Calculated properties

| compound | symmetry | functional | remark | result |
|---|---|---|---|---|
| SbI3Br2Cl6 | P-1, triclinic | r2SCAN+rVV10 | - | elastic constant (C11) 17.6 GPa; elastic constant (C12) 7.4 GPa; elastic constant (C13) 13.5 GPa; elastic constant (C22) 14.6 GPa; elastic constant (C23) 6.0 GPa; elastic constant (C33) 25.1 GPa |
| CoMnP2O7 | P1 | r2SCAN+U | - | elastic constant (C45) -10.7 GPa; elastic constant (C46) -6.7 GPa; elastic constant (C56) -6.6 GPa |
| Y4BiSe3 | Cmmm | r2SCAN+rVV10 | - | elastic constant (C44) 24.4 GPa; elastic constant (C55) 84.8 GPa; elastic constant (C66) 24.8 GPa |
| HfZrCoRh | F-43m, cubic | r²SCAN | - | elastic constant (C11) 244 GPa; elastic constant (C12) 118 GPa; elastic constant (C44) 61.8 GPa |
| C5H8O5Zn | P2_1/c, monoclinic | r2SCAN+rVV10 | - | elastic constant (C11) 28.2 GPa; elastic constant (C12) 12.9 GPa; elastic constant (C13) 14.1 GPa; elastic constant (C22) 81.6 GPa; elastic constant (C23) 26.3 GPa; elastic constant (C33) 44.7 GPa |
| C6H4Cl2N2Ni | Pnma | r2SCAN+rVV10 | elastically unstable | elastic constant (C11) 36.2 GPa; elastic constant (C12) 10.7 GPa; elastic constant (C13) 12.2 GPa; elastic constant (C22) 47.6 GPa; elastic constant (C23) 6.1 GPa; elastic constant (C33) 39.4 GPa |
| Gd2W2O9 | P-1, triclinic | r²SCAN | - | elastic constant (C24) -2.6 GPa; elastic constant (C25) -7.3 GPa; elastic constant (C26) 5.5 GPa; elastic constant (C34) 13.3 GPa; elastic constant (C35) -27.4 GPa; elastic constant (C36) -5.7 GPa |
| Sc4Ir5Zn | P4/mmm, tetragonal | r²SCAN | - | elastic constant (C11) 288 GPa; elastic constant (C12) 137 GPa; elastic constant (C13) 133 GPa; elastic constant (C33) 306 GPa; elastic constant (C44) 93.3 GPa; elastic constant (C66) 103 GPa |
| Mg4Pt2InSi | P-6m2, hexagonal | r²SCAN | - | elastic constant (C11) 197 GPa; elastic constant (C12) 111 GPa; elastic constant (C13) 30.8 GPa; elastic constant (C33) 165 GPa; elastic constant (C44) 46.8 GPa |
| SrCaMgIn | F-43m, cubic | r²SCAN | - | elastic constant (C11) 40.8 GPa; elastic constant (C12) 23.5 GPa; elastic constant (C44) 32.2 GPa |
| NiCoO3 | P-1 | r2SCAN+U | - | elastic constant (C11) 368 GPa; elastic constant (C12) 140 GPa; elastic constant (C13) 139 GPa; elastic constant (C22) 359 GPa; elastic constant (C23) 140 GPa; elastic constant (C33) 307 GPa |
| ZnC2H6 | P2_1/c, monoclinic | r2SCAN+rVV10 | - | elastic constant (C44) 10.5 GPa; elastic constant (C55) 5.6 GPa; elastic constant (C66) 5.3 GPa; elastic constant (C15) -0.2 GPa; elastic constant (C25) -0.7 GPa; elastic constant (C35) -1.1 GPa |